Simulation summary

formula & space group & case & theory & remark & result & lab value \\
\hline
Al$_{2}$CuIr & - & (110)-oriented slab, about 8 Å thick, with Ti for the outermost Al & GGA-PBE & - & density of states within about 0.2 eV of the Fermi energy 0.622 states/eV per atom; DOS spin polarization near E$_{F}$ 3.20 %; maximum site-projected spin moment 0.042 μ_B & - \\
Cd$_{2}$S$_{2}$SeZn & No. 119 & (100) surface, 6.1 Å film & DFT-LDA & - & conduction band minimum below the vacuum level 4.37 eV & - \\
ReSiTi & - & (10$\bar{1}$0)-oriented slab, about 8 Å thick (on the ordered crystal's own axes) & revPBE & - & electron work function 4.41 eV & - \\
InGaPSb & R3m & - & PBE+D3(BJ) & doubtful: it includes the strain energy of another functional's geometry & heat of formation -0.04 eV atom⁻¹ & - \\
covellite copper(II) sulphide & - & As$_{S}$ (4-fold site), 16.7% As & GGA-PBE & - & density of states within about 0.4 eV of the Fermi energy 0.354 states/eV per atom & - \\
Cd3HgCl5Br3 & Cm & sheet, 2 layers & PBEsol+D3(BJ) & doubtful & conduction band minimum below the vacuum level 4.85 eV & - \\
BaSn5 & P6/mmm & (11-20) surface, 10.7 Å film & DFT-LDA & - & electron work function 4.01 eV & - \\
Ge$_{3}$Sn & No. 164 & (10$\bar{1}$0) surface, 3.6 Å film, hydrogen-capped & GGA-PBE & - & ionisation energy 4.72 eV & - \\
A15 AuZr$_{3}$ & - & C$_{i}^{0}$, 32-atom cell & GGA-PBE & - & density of states within about 0.4 eV of the Fermi energy 0.966 states/eV per atom & - \\
Cu & Fm-3m & - & r²SCAN & - & density of states within about 0.2 eV of the Fermi energy 0.290 states/eV per atom; average electron speed at the Fermi level 11.41 10⁵ m/s & - \\
Ta$_{2}$O$_{5}$ (ditantalum pentoxide) & No. 65 & (010) surface, 6.6 Å film & PBE0@PBE & - & conduction band minimum below the vacuum level 2.84 eV & Ta2O5 (phase not stated): electron affinity = 3.3 eV \\
potassium zinc trifluoride fluoroperovskite & - & Ag$_{Zn}$, 1 in 8 & HSE03 & - & calculated maximum gap around the Fermi energy 4.149 eV; calculated energy gap between occupied and unoccupied states 0.000 eV; total spin magnetic moment of the cell 1 μ_B; maximum site-projected spin moment 0.531 μ_B & - \\
AlAs$_{2}$B & No. 115 & v$_{B}^{0}$, 32-atom cell, from the pure elements & PET-OMat-S (machine-learned potential) & - & formation energy E$_{f}$ 0.91 eV & - \\
CdSe$_{6}$Zn$_{5}$ & No. 156 & - & SevenNet-0 (machine-learned potential) & - & heat of formation -0.69 eV atom⁻¹ & - \\
Se$_{4}$SnZr & No. 164 & Ga$_{Sn}$, 1 in 4 & r2SCAN+D3(BJ) & doubtful: the moment doesn't fit the electron count, so bands are partly filled on this k-mesh & total spin magnetic moment of the cell 0.882 μ_B; maximum site-projected spin moment 0.076 μ_B & - \\
Fe (elemental iron) & - & (111)-oriented slab, about 8 Å thick, with Ru for the outermost Fe & GGA-PBEsol & - & magnetic moment 0.61 μB per atom & - \\
Ru2IrAg & Pmmm & - & PET-OMAD-S (machine-learned potential) & - & bulk modulus 229 GPa & - \\
GaO$_{4}$ScZn & No. 160 & (11$\bar{2}$0) surface, 4.9 Å film & r²SCAN & - & ionisation energy 5.97 eV & - \\
C40 tantalum disilicide & - & (0001) surface, 6.6 Å film & GGA-PBE & - & density of states within about 0.2 eV of the Fermi energy 0.863 states/eV per atom & - \\
FeSb$_{2}$ (iron diantimonide) & - & (010)-oriented slab, about 13 Å thick, with Sn for the outermost Sb & GGA-PBE & - & mean NN distance 2.548 Å; height difference Δz between the highest and lowest atoms 11.25 Å; nearest-neighbour distance from a substitution site to the rest of the slab 2.542 Å & - \\
MgSe$_{2}$Zn & No. 166 & Se$_{i}^{0}$, 28-atom cell & r²SCAN & - & calculated maximum gap around the Fermi energy 1.603 eV; calculated energy gap between occupied and unoccupied states 1.603 eV & - \\
GeMoSi & No. 107 & - & PET-OMAD-S (machine-learned potential) & - & stiffness matrix element C44 143.2 GPa & - \\
MgCdCl4 & C2/m & - & PBEsol+D3(BJ) & - & electron effective mass 0.43 m_e & - \\
Al$_{3}$BP$_{4}$ & No. 215 & - & AM05 & - & mixing energy relative to BP and AlP in the F$\bar{4}$3m structure 154.7 meV/atom & - \\